Calculated properties

Crystal & Space group & System & Functional & Result \\
\hline
CaYRh2 & P4/mmm & - & r2SCAN+SOC & calculated E$_{gap}$ 0.00 eV \\
orthorhombic Mn$_2$Co$_2$HfZrSi$_4$ & C222 & - & PET-OMat-S (machine-learned potential) & elastic-constant Debye temperature T$_D$ 437.7 K \\
orthorhombic Sn$_4$Se$_3$Te & Cmmm & - & DFT-LDA & volume 26.8 Å³/atom \\
monoclinic Ca$_2$Ti$_2$SnSiO$_{10}$ & C2 & +2.25% biaxial strain in the (010) plane, other dimensions held & r2SCAN meta-GGA & strain energy 9.453 meV per atom; mean in-plane normal stress in the tension-positive convention 5.165 GPa \\